DFT results

PBEsol on HSE06 geometries gives a Tc-on-Ga substitution in wurtzite gallium(III) nitride (charge +2, spin 1, about C3v symmetry, nucleus: Ga with 4 N at 1.94 to 1.95 Å, 5.24 Å from the atom with the most spin) a CQ(⁶⁹Ga) of -1.80 MHz and a local spin population from Voronoi analysis of 0.000 electrons.
DD-PBE0 on HSE06 geometries gives a complex of a C-on-O substitution and a Fe-on-Ga substitution in β-gallium(III) oxide (charge +1, spin 2, on the Ga site with 6 O at a mean 2.00 Å and the O site with 3 Ga at a mean 1.87 Å, about Cs symmetry, nucleus: Ga with 4 O at 1.83 to 1.86 Å, 3.35 Å from the atom with the most spin, mean of 2 alike) (remark: may be spin-contaminated) a CQ(⁶⁹Ga) of 16.9 MHz and a local spin population from Voronoi analysis of 0.006 electrons.